Q: What does optB88-vdW//rev-vdW-DF2 give for COH(ads) on Ru(0001) (remark: the same calculation in rev-vdW-DF2 missed its lab check)?
A: The formation energy (against CH4(g), H2O(g) and H2(g)) is 0.88 eV.

Task: estimate the DD-PBE0 result for interstitial O in amorphous InGaZnO4 (at a site where it rests at charge 0 as a peroxide ion, with O bonded to Ga at 1.91 Å, Ga at 2.08 Å, and O bonded to Zn at 2.00 Å, In at 2.17 Å, Fermi level at the conduction band minimum, against ½O2) (remark: a learned potential made the glass; not checked against measurements, and a related check on crystals missed; a single hole may be bound too weakly; one site in one model; a lower form of another sort isn't counted).
Answer: formation energy (charge -1) 0.20 eV

Q: What does optB88-vdW//rev-vdW-DF2 give for CCHCHCHCHC(ads) on Mo(110) (remark: the same calculation in rev-vdW-DF2 missed its lab check)?
A: The formation energy (against CH4(g) and H2(g)) is 4.66 eV.